First-principles data

rev-vdW-DF2 run on the reaction CH3* → CH2* + H* on Si-terminated MnP-type RhSi(011) (axes b < a < c) precovered with 8.8 CH3 per nm², 1.58 nm² cell (remark: this method missed its lab check on clean surfaces' barriers; the layer has a lower arrangement that the search missed; counts from the reactant's rearranged layer; the search may have missed a lower arrangement of the layer) finished: E_TS(covered) − E_TS(clean), both relative to the gas phase = 0.72 eV
RPBE//rev-vdW-DF2 run on reaction Si2Cl6* → 2 SiCl3* on Co/Si-terminated CoSi(100) precovered with 2.6 acac per nm², 1.56 nm² cell, acac: acetylacetonate (remark: a lower path, on which other bonds change too, may exist; it binds differently on the clean surface; the clean surface's cell may differ in width) finished: E_TS(covered) − E_TS(clean), both relative to the gas phase = 3.50 eV
rev-vdW-DF2 run on the reaction RhCl(CO)2* + Al* → Rh(CO)2* + AlCl* on Rh(211) precovered with 5.6 Al per nm², 1.07 nm² cell (remark: this method missed its lab check on clean surfaces' barriers) finished: E_TS(covered) − E_TS(clean), both relative to the gas phase = 0.74 eV
optB88-vdW//rev-vdW-DF2 run on the reaction HCOOH* → CHOH* + O* on Mo(110) precovered with 2.3 acac per nm², 1.75 nm² cell, acac: acetylacetonate (remark: the same calculation in rev-vdW-DF2 missed its lab check on clean surfaces' barriers; the layer has a lower arrangement that the search missed; the clean surface's cell may differ in width) finished: E_TS(covered) − E_TS(clean), both relative to the gas phase = 0.19 eV
optB88-vdW//rev-vdW-DF2 run on hydrogen loss from adsorbed SiH3N(CH3)2 (SiH3N(CH3)2* → SiH2N(CH3)2* + H*) on the Si-terminated C54-TiSi2(111) slab carrying 3.7 preadsorbed N(CH3)2/nm², 1.36 nm² cell (remark: the same calculation in rev-vdW-DF2 missed its lab check on clean surfaces' barriers; the layer rearranges into a higher form than its reference, and a lower one may exist; it binds differently on the clean surface) finished: E_TS(covered) − E_TS(clean), both relative to the gas phase = 1.01 eV
optB88-vdW//rev-vdW-DF2 run on reaction Ru(CH2CHCH2)2(cod)* → Ru(CH2CHCH2)(cod)* + CH2CHCH2* on Ru(0001) precovered with 7.5 NH per nm², 1.59 nm² cell, cod: 1,5-cyclooctadiene (remark: the same calculation in rev-vdW-DF2 missed its lab check on clean surfaces' barriers; the layer has a lower arrangement that the search missed; it binds differently on the clean surface; the clean surface's value is doubtful) finished: E_TS(covered) − E_TS(clean), both relative to the gas phase = 1.28 eV
r2SCAN+rVV10//rev-vdW-DF2 run on AlCl3* dissociation to AlCl2* + Cl* over I-precovered (6.8 nm⁻²), Al-terminated θ-CuAl2(001), 1.46 nm² cell (remark: the same calculation in rev-vdW-DF2 missed its lab check on clean surfaces' barriers; the saddle has no imaginary mode on a rigid slab; the surface itself rearranges; the layer rearranges into a higher form than its reference, and a lower one may exist; it binds differently on the clean surface) finished: E_TS(covered) − E_TS(clean), both relative to the gas phase = 1.81 eV
optB88-vdW//rev-vdW-DF2 run on reaction NiCp(NO)* → Ni(cyclo[CCHCHCHCH])(NO)* + H* on Ni-terminated δ-Ni2Si(100) (axes b < a < c) precovered with 4.8 I per nm², 1.05 nm² cell (remark: the same calculation in rev-vdW-DF2 missed its lab check on clean surfaces' barriers; it binds differently on the clean surface) finished: E_TS(covered) − E_TS(clean), both relative to the gas phase = 1.47 eV
RPBE//rev-vdW-DF2 run on reaction Ni(EtCp)2* → Ni(EtCp)* + (EtCp)* on Ni/Si-terminated NiSi(111) precovered with 2.6 H per nm², 1.54 nm² cell (remark: DFT didn't follow the whole path; the clean surface's value is doubtful) finished: E_TS(covered) − E_TS(clean), both relative to the gas phase = 0.76 eV
r2SCAN+rVV10//rev-vdW-DF2 run on the reaction Si2Cl6* → SiCl2SiCl3* + Cl* on Si-terminated NbSi2(10-12) precovered with 5.2 I per nm², 1.53 nm² cell (remark: the same calculation in rev-vdW-DF2 missed its lab check on clean surfaces' barriers; DFT didn't follow the whole path; it binds differently on the clean surface) finished: E_TS(covered) − E_TS(clean), both relative to the gas phase = 0.87 eV
r2SCAN+rVV10//rev-vdW-DF2 run on H elimination from adsorbed SiH3CH3 to adsorbed SiH2CH3 on Si-terminated PtSi(011) (lattice axes b < a < c) carrying 15.8 preadsorbed Si/nm², 1.58 nm² cell (remark: the same calculation in rev-vdW-DF2 missed its lab check on clean surfaces' barriers; the surface itself rearranges; the search may have missed a lower arrangement of the layer; it binds differently on the clean surface) finished: E_TS(covered) − E_TS(clean), both relative to the gas phase = 0.45 eV
rev-vdW-DF2 run on reaction OH* → H* + O* on Al/Rh-terminated RhAl(110) precovered with 8.9 O per nm², 1.01 nm² cell (remark: this method missed its lab check on clean surfaces' barriers; the barrier may be too high, as the path starts above the reactants' lowest state; the surface itself rearranges; the layer rearranges into a higher form than its reference, and a lower one may exist; may include a further rebuilding of the surface) finished: E_TS(covered) − E_TS(clean), both relative to the gas phase = 0.45 eV
optB88-vdW//rev-vdW-DF2 run on the reaction AlH(CH3)2* → AlH(CH3)* + CH3* on Al/Sc-terminated Al3Sc(111) precovered with 5.2 I per nm², 1.16 nm² cell (remark: the same calculation in rev-vdW-DF2 missed its lab check on clean surfaces' barriers; only an estimate, as no saddle converged; it binds differently on the clean surface) finished: E_TS(covered) − E_TS(clean), both relative to the gas phase = 0.84 eV
optB88-vdW//rev-vdW-DF2 run on elementary step Co(CO)(NO)* → Co(NO)* + CO* on CoAl(110) (Al/Co termination) precovered with 11.0 O per nm², 0.91 nm² cell (remark: the same calculation in rev-vdW-DF2 missed its lab check on clean surfaces' barriers; the surface itself rearranges; the program warned about an electronic state; it binds differently on the clean surface) finished: E_TS(covered) − E_TS(clean), both relative to the gas phase = 0.98 eV
r2SCAN+rVV10//rev-vdW-DF2 run on the reaction Si3H8* → SiH3SiH2* + SiH3* on Si-terminated tetragonal MoSi2(112) precovered with 9.7 CO per nm², 1.24 nm² cell (remark: the same calculation in rev-vdW-DF2 missed its lab check on clean surfaces' barriers; the layer has a lower arrangement that the search missed; the surface itself rearranges; counts from the reactant's rearranged layer; may include a further rebuilding of the surface; only an estimate, as no saddle converged; it binds differently on the clean surface) finished: E_TS(covered) − E_TS(clean), both relative to the gas phase = 2.43 eV
optB88-vdW//rev-vdW-DF2 run on SiH2Cl–H bond-breaking step SiH3Cl* → SiH2Cl* + H* on Si-terminated TaSi2(10-12) with 7.9 CH3 nm⁻² preadsorbed, 1.53 nm² cell (remark: the same calculation in rev-vdW-DF2 missed its lab check on clean surfaces' barriers; the layer has a lower arrangement that the search missed; the surface itself rearranges) finished: E_TS(covered) − E_TS(clean), both relative to the gas phase = 0.61 eV